| formula | system | theory | mean length of its O-Ti bonds to the surface (before the kick) [Å] | Bader charge of the kicked O (before the kick) [e] | mean Bader charge of the Ti bonded to it (before the kick) [e] |
|---|---|---|---|---|---|
| O/TiN(100) at a coverage of 5.6 atoms/nm² on the initially bare surface | recoil ejection of O from the surface, 0.71 nm² slab at 0 K, outermost O launched along the outward normal, 2 bonds to substrate Ti | r²SCAN | 1.82 | -1.09 | 2.03 |